At the DFT (PBEsol) level, BiSc2AlN4 (Pmmm) shows a bulk modulus of 184 GPa.

At the HSE06 hybrid DFT level, CuIn3Sb2S2 (P-4m2, #115) shows a bulk modulus of 52 GPa.